DFT results

Task: estimate the PBEsol ΔSCF on r2SCAN+rVV10 geometries result for a Cl atom (bonded to 3 Mo of the surface; one of 2 alike) of reacted AlCl3 (split into AlCl (on Mo) and 2 × Cl (on Mo)) on pristine Mo(110) (coverage 0.89 per nm²) (remark: not checked against measurements; other products may be lower).
Answer: ΔBE(Cl 2p3/2) vs. Cl bonded to Al in AlCl3(g) (adsorbate-free surface work function Φ added) -2.20 eV

Q: What does RPBE ΔSCF on r2SCAN+rVV10 geometries give for a Cl atom (bonded to Mo, and to Si of the surface) of intact adsorbed MoO2Cl2 on pristine (010) facet of Pnma NiSi (smallest lattice constant b) (coverage 0.89 per nm²) (remark: not checked against measurements; the thin slab distorts; the surface is metastable, as it has a lower form)?
A: The ΔBE(Cl 2p3/2) vs. Cl bonded to Mo in MoO2Cl2(g) (adsorbate-free surface work function Φ added) is -2.93 eV.

Task: estimate the r2SCAN ΔSCF on r2SCAN+rVV10 geometries result for a Cl atom (in ClH7HfN3Si; bonded to Si; accepting an H bond from N) of the adsorbed product of the step Hf-N-H* + SiH2Cl2 → Hf-N-SiH2Cl* + HCl (earlier: HfCl4 binds at N-H and loses Cl as HCl, then NH3 replaces the grafted group's Cl with NH2, releasing HCl (three times)) on β-Si3N4 (0001) with surface densities of 6.0 nm⁻² for NH2 and 6.0 nm⁻² for NH (coverage 0.67 per nm²) (remark: not checked against measurements; the product may have lower forms).
Answer: Cl 2p3/2 XPS chemical shift referenced to the Cl atom bonded to Si in the free SiH2Cl2 molecule -5.49 eV, Cl 2p3/2 binding-energy shift excluding final-state relaxation, relative to Cl bound to Si in gaseous SiH2Cl2 -4.11 eV and Cl 2p3/2 core-level shift minus its initial-state part, relative to Cl bonded to Si in gas-phase SiH2Cl2 -1.38 eV

Task: estimate the PBEsol ΔSCF on r2SCAN+rVV10 geometries result for a Cl atom (in C2H6ClSi; bonded to Si, and to Ir of the surface) of reacted SiMe2Cl2 (split into C2H6ClSi (on Ir) and Cl (on Ir)) on pristine Ir(111) (coverage 0.98 per nm²) (remark: not checked against measurements; other products may be lower).
Answer: core-level Cl 2p3/2 binding-energy shift (relative to Cl bonded to Si in gaseous SiMe2Cl2, after adding the adsorbate-free surface's work function) -1.37 eV